First-principles data

## ZrTiSe$_2$Te$_2$ [Pm]
DFT (r2SCAN) results
remark: doubtful: it includes the strain energy of another functional's geometry
enthalpy of formation: -1.16 eV/atom

## CsTaAsPO$_8$ [Cm]
DFT (PBEsol) results
enthalpy of formation: -2.24 eV/atom

## YbCdSn [P-62m], (10-10) surface, 19.4 Å film
HSE03 results
work function φ: 3.51 eV

## Ge$_6$SSe$_3$Te$_2$ [P3m1], neutral S-on-Se antisite (site 2 of 3), 36-atom supercell
DFT (LDA) results
calculated width of the largest electronic gap close to E$_F$: 0.392 eV
calculated energy gap between occupied and unoccupied states: 0.392 eV

## MgZnTe$_2$ [I$\bar{4}$2d], (110) surface plane, 11.1 Å thick
hybrid DFT (HSE06) results
calculated bandgap energy: 2.94 eV

## FePd$_3$Cu [Cmcm], (100) surface plane, 5.8 Å thick
HISS results
DOS within ~0.2 eV of E$_F$: 0.204 states/eV per atom
spin polarization near E$_F$: -14.52 %
largest single-site spin moment (m$_{max}$): 3.640 μ_B

## Cd$_2$ZnS$_3$ [Cm], neutral Zn monovacancy (site 2 of 2), 36-atom supercell
DFT (r2SCAN) results
remark: doubtful: the moment doesn't fit the electron count, so bands are partly filled on this k-mesh
net magnetic moment of the simulation cell (spin only): 1.477 μ_B
largest single-site spin moment (m$_{max}$): 0.228 μ_B

## molybdenum monoboride (MoB), (100) surface slab, thickness ≈ 8 Å
optB86b-vdW results
DOS within ~0.2 eV of E$_F$: 0.642 states/eV per atom

## Zn$_2$Cr$_3$O$_8$ [C2/m], Zn-site Al, 1 in every 4 substituted
DFT (PBEsol) results
DOS within ~0.4 eV of E$_F$: 0.464 states/eV per atom
spin polarization near E$_F$: 100 %
net magnetic moment of the simulation cell (spin only): 13 μ_B
largest single-site spin moment (m$_{max}$): 1.934 μ_B

## Sc$_3$As$_2$Se [C2/c]
DFT (r2SCAN) results
DOS within ~0.4 eV of E$_F$: 0.336 states/eV per atom

## Si$_2$GeSn [R3m], Sn-site Sb (site 1 of 2), 1 in every 8 substituted
DFT (PBEsol) results
DOS within ~0.4 eV of E$_F$: 0.186 states/eV per atom

## chromium thiophosphate (CrPS$_4$) [C2/m], freestanding sheet, number of layers: 2
hybrid DFT (HSE06) results
magnetic moment: 0.50 μ_B/atom

## Cu$_5$In [P$\bar{6}$2m], (10$\bar{1}$0) surface plane, 15.9 Å thick
DFT (PBEsol) results
DOS within ~0.2 eV of E$_F$: 0.339 states/eV per atom

## RuNi2Cu2Al5 [P4/mmm], (110) surface, 4.2 Å film
hybrid DFT (HSE06) results
work function φ: 4.72 eV

## ZrTiSn [P4/nmm], (001) surface plane, 7.7 Å thick
PET-OMAD-S (machine-learned potential) results
γ$_{surf}$: 1.09 J/m^2

## WMoS$_3$Se [P2/m], freestanding sheet, number of layers: 2
rVV10 results
remark: doubtful
m$_e$*: 0.65 m_0